Calculated properties

At the RPBE level, NbP (niobium phosphide) (I41md, #109) (NbAs-type, (001)[110] shear, other stress components relaxed) shows a true shear stress (at 21% shear strain) of 15.8 GPa and a true shear stress (at 24.5% shear strain) of 15.4 GPa.

According to G0W0@ωB97X-D3(BJ)//ωB97X-D3(BJ), gaseous TaCl4(OSiMe3) (name: tetrachloro(trimethylsiloxo)tantalum) (remark: not checked against measurements) has a binding energy of occupied level 19 (counted from the highest, with levels of like energy grouped) of 22.7 eV, a binding energy of occupied level 20 (counted from the highest, with levels of like energy grouped) of 23.6 eV, a binding energy of occupied level 21 (counted from the highest, with levels of like energy grouped) of 24.4 eV, a binding energy of occupied level 22 (counted from the highest, with levels of like energy grouped) of 25.2 eV and a binding energy of occupied level 23 (counted from the highest, with levels of like energy grouped) of 30.5 eV.

At the HSE06 + one-dimensional multiphonon theory level, Mg on Ti's site in tetragonal SrTiO3 (I4/mcm) (net spin 1 μB at charge -1 and 0 μB at charge -2) (remark: one charge is never the lowest (negative U); depends on the cell's size; may include a distortion of the host itself; from an extrapolated curve; other routes probably dominate; such values missed their lab check badly, and real capture can be far faster) shows a direct multiphonon capture cross-section at 300 K (hole capture at charge -2) of 2.2e-18 cm², a direct multiphonon capture cross-section at 150 K (hole capture at charge -2) of 3.4e-19 cm², a direct multiphonon capture cross-section at 450 K (hole capture at charge -2) of 5.9e-18 cm², a direct multiphonon capture coefficient at 300 K (hole capture at charge -2) of 1.4e-11 cm³/s and an activation energy of the capture cross-section near 300 K (hole capture at charge -2) of 0.07 eV.

According to one-shot HSE06 on r2SCAN+rVV10 orbitals and geometries, a free-standing (001) film of 6 cation layers cut from antipolar orthorhombic (Pbca) HfO2 (indexed on a 10.0 × 5.2 × 5.0 Å cell, bare, doped with 2 Y for Hf and 1 O vacancy per 52 Å² cell, dopants in the outermost cation layer) (remark: not checked against measurements) has a solution energy (taking up bixbyite Y2O3 and giving off monoclinic HfO2) of -0.238 eV per Y.

At the r2SCAN on r2SCAN+rVV10 geometries level, a surface Pd atom (bonded to H and 9 Pd; level with the adsorbate-free surface's top heavy atom; one of 4 alike) beside reacted H2 (split into 2 × H (on Pd)) on clean Pd(111) surface (adsorbate coverage of 0.95 per nm²) (remark: other products may be lower) shows a Bader charge of Pd (ground state) of 0.01 e and a Bader charge of Pd (with the core hole, counting its charge) of 0.20 e.

At the r2SCAN level, an O atom (bonded to 1 In, 2 Ga and 1 Zn; 2.86 Å from the defect) at an O vacancy holding one H (charge +1; as H on metal; the missing O was bonded to 2 Ga and 1 Zn; nearest metals Ga at 1.8 Å, Ga at 1.8 Å, Zn at 2.6 Å, Zn at 3.2 Å and Ga at 3.4 Å) in a-InGaZnO (In:Ga:Zn = 1:3:6) (remark: such values missed their lab check; a learned potential made the glass; the sign means little, as η is near 1) shows a quadrupole coupling C_Q of ¹⁷O of -4.32 MHz and a field-gradient asymmetry η of 0.90.

According to r2SCAN molecular dynamics, one impact of a neutral 25 eV H atom on bare W(110) (incident along the normal, on a line that passes 0.87 Å from W at the top and 0.84 Å from W 2.1 Å below the top, slab at 0 K) (remark: one trajectory, not a mean; leaves out the loss to the electrons, which may be larger) has a kinetic energy of the atoms that stay (at the run's end, after 56 fs) of 0.84 eV, a gain in potential energy (at the run's end, after 56 fs) of 1.07 eV and an energy carried off by the damping that stands for the surrounding solid (at the run's end, after 56 fs) of 0.01 eV.

At the ωB97M-V//ωB97X-D3(BJ) level, the gas-phase dissociative ionization e⁻ + NbF4(NEtMe) → NbF4 + NEtMe⁺ (rearranged) + 2 e⁻ (remark: not checked against measurements) shows a thermochemical threshold energy at 0 K of 8.17 eV.

At the DD-r2SCAN level, the hafnium–scandium complex (HfAl–ScAl) in wurtzite AlN (P63mc, #186) (lowest-energy configuration for each charge state) (remark: not checked against measurements) shows a relaxation volume (charge -1, Fermi level at the valence band top) of 17.2 Å³, a relaxation volume (charge -1, Fermi level at the conduction band bottom) of 10.2 Å³, a slope of the formation energy with tensile biaxial strain in the (001) plane (charge -1, Fermi level at the valence band top) of -614 meV/%, a slope of the formation energy with tensile strain under uniaxial stress along [100] (charge -1, Fermi level at the valence band top, minimum over orientations) of -220 meV/% and a slope of the formation energy with tensile strain under uniaxial stress along [100] (charge -1, Fermi level at the valence band top, maximum over orientations) of -218 meV/%.

According to HSE06, the oxygen–oxygen complex (O_i–O_i) in InGaZnO4 (indium gallium zinc oxide) (P2/m, #10) (cation-ordered structure, total magnetic moment 0 μB for q = +2 and 1 μB for q = +1, metastable configuration at q = +2) (remark: a lower electronic state was found; one charge is never the lowest (negative U); the pair isn't bound at some charges; one vibration describes it poorly; such values missed their lab check) has a Huang Rhys factor (charge +2, from the geometry of charge +1) of 35, an effective phonon energy (charge +2, along the +2/+1 configuration coordinate) of 32 meV and an effective phonon energy (charge +1, along the +2/+1 configuration coordinate) of 35 meV.

At the collision-limit rate theory on r2SCAN-D4//ωB97X-D3(BJ) level, the protolysis reaction InCl3(g) + HN(CH3)2(g) → In(N(CH3)2)Cl2(g) + HCl(g) (remark: the same calculation in ωB97M-V missed its lab check on rates; no saddle was found, and the real rate may be far lower; the pair may be trapped as a complex) shows a log10 of an upper bound on the rate constant in cm³ molecule⁻¹ s⁻¹ (100 °C, high-pressure limit) of -22.4, a log10 of an upper bound on the rate constant in cm³ molecule⁻¹ s⁻¹ (200 °C, high-pressure limit) of -19.8, a log10 of an upper bound on the rate constant in cm³ molecule⁻¹ s⁻¹ (300 °C, high-pressure limit) of -18.1 and a log10 of an upper bound on the rate constant in cm³ molecule⁻¹ s⁻¹ (400 °C, high-pressure limit) of -16.9.

According to r2SCAN molecular dynamics, the recoil ejection of HfF from the surface of F-exchanged hydroxylated monoclinic HfO2(-111) slab with 2.3 terminal and 2.3 bridging OH nm⁻² and 4.6 F nm⁻² in place of OH (one trajectory at a recoil energy of 19.54 eV, collective outward-normal kick to HfF including bridging ligands, 5 Hf-O, 1 Hf-F and 1 F-Hf surface bonds, Hf 1.19 Å below the highest atom, 1.31 nm² cell, 0 K) (remark: may be off, as the trajectory didn't conserve energy well) has a gain in potential energy (at 13.5 fs) of 2.22 eV, a gain in potential energy (at 24.76 fs) of 4.52 eV, a gain in potential energy (at 39.91 fs) of 7.44 eV, a gain in potential energy (at 57.35 fs) of 9.83 eV, a gain in potential energy (at 78.63 fs) of 10.72 eV and a gain in potential energy (at 112.2 fs) of 11.95 eV.

According to r2SCAN, an O atom (bonded to 3 In; 3.40 Å from the defect) at an O vacancy holding two H (charge 0; as two H on metals; the missing O was bonded to 2 In and 1 Zn; nearest metals Zn at 2.0 Å, In at 2.2 Å, In at 2.5 Å, Zn at 2.7 Å and In at 3.5 Å) in amorphous In-Zn oxide (In:Zn = 5:1) (remark: such values missed their lab check; a learned potential made the glass; includes a lasting rearrangement of the glass) has a quadrupole coupling C_Q of ¹⁷O of -3.65 MHz and a field-gradient asymmetry η of 0.83.

According to harmonic transition-state theory on r2SCAN+rVV10//rev-vdW-DF2, the reaction AlCpCl* → AlCl* + (Cp)* on Al/Co-terminated CoAl(110) (remark: the same calculation in rev-vdW-DF2 missed its lab check on barriers; an adsorbate's ring lies on the surface, and has nearly left its metal; the slab's lower magnetic state isn't used) has a log10 of the forward rate constant in s⁻¹ (200 °C) of 7.1, a log10 of the forward rate constant in s⁻¹ (300 °C) of 8.2 and a log10 of the forward rate constant in s⁻¹ (400 °C) of 9.0.

At the optB86b-vdW on r2SCAN geometries level, aluminum-site chromium (CrAl) in Mo-Al compound Mo3Al (Pm-3n, #223) (remark: not checked against measurements) shows a solution energy (against bulk Cr and bulk Al) of 1.75 eV.

At the PBEsol on rescaled r2SCAN geometries level, helium diffusing interstitially in Nb-Al compound NbAl3 (I4/mmm, #139) (remark: not checked against measurements; one hop wasn't confirmed by a DFT saddle, so a barrier may be higher) shows a migration barrier for diffusion within the (001) plane (without zero-point energy) of 0.93 eV and a migration barrier for diffusion within the (001) plane (with zero-point energy from r2SCAN) of 0.87 eV.

At the LAK on r2SCAN geometries level, an O atom (bonded to 1 In and 2 Ga at 1.83 to 2.10 Å) in amorphous In-Ga oxide (In:Ga = 1:2) (defect-free, quenched sample 8) (remark: such values missed their lab check; a learned potential made the glass) shows a quadrupole coupling C_Q of ¹⁷O of 5.00 MHz.

According to PBEsol on HSE06 geometries, the aluminum–manganese complex (AlGa–MnGa) in wurtzite GaN (P63mc, #186) (charge -1, spin 5/2, about C1 symmetry, nucleus: Ga with 4 N at 1.90 to 1.96 Å, 3.2 Å from the atom with the most spin, mean of 2 alike) has a quadrupole coupling eQVzz/h of ⁶⁹Ga of -11.8 MHz and a net spin on the atom (in its Voronoi cell) of 0.015 electrons.

According to r2SCAN, Mg-Mo co-doped h-BN-like GaN (25% Mg, 8.33% Mo of cation sites), constrained to be planar (fully relaxed Ga32Mg12Mo4N48 supercell, one special quasi-random structure) (remark: not checked against measurements; an electronic state is unsure; a structure has almost no gap, so the k-mesh may be too coarse) has an energy relative to the wurtzite phase of 265.4 meV per formula unit.

According to PBEsol on HSE06 geometries, Zr on Si's site next to interstitial K in alpha-quartz SiO2 (P3221) (charge 0, spin 1/2, about C1 symmetry, nucleus: K with 8 O at 2.43 to 3.04 Å, part of the defect, 3.22 Å from the atom with the most spin) (remark: this charge is never the stable one; the isotropic part lacks core polarization) has an isotropic ³⁹K hyperfine coupling a of 8.55 MHz and an axial ³⁹K hyperfine coupling b (A∥ = a + 2b) of 0.22 MHz.

At the r2SCAN+rVV10 level, the band of the antisymmetric N-C stretch of CH3 bonded to N (mixed with the rock of CH3 bonded to N; one mode per cell) at the reacting site after the step SiMe3(NMe2) → SiMe3* + NMe2* on clean Au(111) surface (1.2 nm² supercell) (remark: the real surface's full reconstruction is left out; the product may have lower forms) shows a mean length of the stretching bonds of 1.461 Å, a Cartesian force constant between the bond's two atoms (along the bond) of 18.6 eV/Å² and a share of the named motion in the band of 68 %.

At the r2SCAN+rVV10 level, the reaction O-H* + Pt(acac)2 → O-Pt(acac)* + Hacac (first ligand exchange) on hydroxylated α-Al2O3(0001), with 15.3 bridging OH per nm² (1.37 nm² cell) (remark: this method missed its lab check on barriers) shows an activation barrier (from the adsorbed state) of 2.19 eV, a transition-state energy (relative to the separated reactants) of 0.61 eV, a reverse barrier (from an intermediate) of 0.78 eV and an overall barrier (largest rise from any state to a later one, desorption included) of 2.19 eV.

At the HISS level, As on O's site in monoclinic ZrO2 (P21/c) (on the O site with 3 Zr neighbours at a mean 2.09 Å, net spin 1 μB at charge 0 and 0 μB at charge -1) (remark: it has rearranged away from the named sites; one charge is never the lowest (negative U); this method missed its lab check) shows a transition level above valence band (0/-1) of 3.98 eV and a transition level below conduction band (0/-1) of 2.15 eV.

At the r2SCAN+rVV10 level, the band of the antisymmetric deformation of CH3 bonded to N (the higher in wavenumber of 2 such; 2 modes per cell) at the reacting site before the step NMe2* → MeN=CH2* + H* (earlier: NMe2 is adsorbed alone) on bare Mo(110) (1.1 nm² cell) (remark: such values missed their lab check in r2SCAN+rVV10) shows a harmonic wavenumber (intensity-weighted mean) of 1477 cm-1 and a harmonic wavenumber with D in place of H of 1069 cm-1.

At the r2SCAN with semicore states level, a Ga atom (bonded to 4 O at 1.77 to 1.88 Å) in amorphous indium gallium oxide with an atomic In:Ga ratio of 1:1 (non-defective cell, melt-quench realization 8) (remark: such values missed their lab check; a learned potential made the glass; the sign means little, as η is near 1) shows a quadrupole coupling C_Q of ⁷¹Ga of 18.9 MHz.

At the r2SCAN+rVV10//rev-vdW-DF2 level, the splitting of surface-bound SiH3Cl into adsorbed SiH2Cl and one hydrogen adatom on the silicon-terminated (112) face of tetragonal MoSi2 precovered with 16.9 fluorine atoms per square nanometer (1.24 nm² surface supercell) (remark: the same calculation in rev-vdW-DF2 missed its lab check on clean surfaces' barriers; the layer has a lower arrangement that the search missed; the surface itself rearranges; the layer rearranges into a higher form than its reference, and a lower one may exist; may include a further rebuilding of the surface; it binds differently on the clean surface) shows an energy of the transition state less that on the clean surface, both relative to the gas of 1.29 eV.

According to RPBE, H diffusion along the [1-210] symmetric tilt boundary with a (20-21) boundary plane in hcp Ru (remark: the same calculation in r2SCAN missed its lab check) has an activation energy including any defect formation (along [1-210]) of 0.08 eV, an activation energy including any defect formation (along [10-1-4]) of 0.81 eV, an activation energy in the easiest direction minus the bulk's of -0.41 eV and an activation energy in the easiest direction minus the bulk's, plus the segregation energy of -0.64 eV.

According to ωB97X-D3(BJ), the transition structure for CoH(CH3O)(CO)3 formation from Co(CO)3 and CH3OH by gas-phase oxidative addition (on the doublet potential energy surface) has a magnitude of the imaginary frequency of 1001 cm-1, a total Hirshfeld charge on the first reactant's atoms of 0.17 e and a net spin population on the first reactant's atoms of 1.06.

According to r2SCAN, Bi at the Mo(001)/TiN(001) coincidence interface (on the highest-compression Mo site, 1 solute per 0.79 nm², 8:9 surface-cell ratio, 45° in-plane rotation, TiN under -0.7% and -0.7% strain) (remark: not checked against measurements; an idealized interface, with no sites tried inside the TiN) has a segregation energy from a substitutional site in bulk Mo (negative if bound) of -0.14 eV.

According to HSE06 on r2SCAN geometries, tin-doped rutile GeO2 (P42/mnm), 6.25% Ge-site substitution, 2.2×10²¹ cm⁻³ (periodic dopants in charge state q = 0, undoped lattice parameters from r2SCAN, w/o SOC) (remark: not checked against measurements) has a shift of the valence band edge on doping (aligned at the host's cores) of -0.024 eV, a spectral weight kept by the valence band edge of 99 %, a share of the valence band edge on Sn of 0.0 %, a shift of the conduction band edge on doping (aligned at the host's cores) of 0.118 eV, a spectral weight kept by the conduction band edge of 99 % and a share of the conduction band edge on Sn of 3.2 %.

According to transition-state theory with Eckart tunneling on PW6B95-D3(BJ)//ωB97X-D3(BJ), the oxidative addition of Si2H6 at the Ir centre of Ir(Me-amd)(CO)2 in the gas phase to yield Ir(Me-amd)(SiH3)2(CO)2 (Me-amd: N,N'-dimethylacetamidinate) (remark: the same calculation in ωB97M-V missed its lab check on rates; may be far slower at low pressure) has a log10 of the rate constant in cm³ molecule⁻¹ s⁻¹ (100 °C, high-pressure limit) of -20.9, a log10 of the rate constant in cm³ molecule⁻¹ s⁻¹ (200 °C, high-pressure limit) of -19.7, a log10 of the rate constant in cm³ molecule⁻¹ s⁻¹ (300 °C, high-pressure limit) of -18.9 and a log10 of the rate constant in cm³ molecule⁻¹ s⁻¹ (400 °C, high-pressure limit) of -18.3.

At the r2SCAN+rVV10 level, the removal of one surface atom as NH3(g) on HF/β-Si3N4(0001) (reconstructed, initially bare, HF coverage 6.0 nm⁻²) (surface unit cell of 1.50 nm²) (remark: not checked against measurements; a rebuilt layer, which a real surface needn't reach; an upper bound) shows a removal energy (at the easiest site found, with any ligands taken from the surface) of 6.07 eV.